DFT results

Within DFT-HSE06, BiYOS2 (Ima2) (remark: doubtful: it includes the strain energy of another functional's geometry) is found to have an excess enthalpy over a mechanical mixture of Ibam Bi2OS2 and Ibam Y2OS2 of -1.713 meV per atom.